We ran r²SCAN on HfTa2C3 (Immm) and found that its volume is 11.5 Å³ per atom.
When Sb3TeS2 (P-3m1) is calculated with r²SCAN+D4, the volume is 27.9 Å³ per atom.
We ran r²SCAN on pyrochlore Sm2Ti2O7 and found that its volume is 12.2 Å³ per atom.
We ran r²SCAN+rVV10 on Ba2PrInTe5 (Cmc21) and found that its volume is 37.1 Å³ per atom.